Computed values

Zr3Rh4Si4 [Immm] by r2SCAN -> plasma energy 3.45 eV, root-mean-square Fermi velocity 3.74 ×10⁵ m/s, ρλ 16.8 ×10⁻¹⁶ Ω m², lowest Drude plasma frequency 2.51 eV, max. plasma freq. 4.43 eV, ρ0λ along the best axis 10.6 ×10⁻¹⁶ Ω m²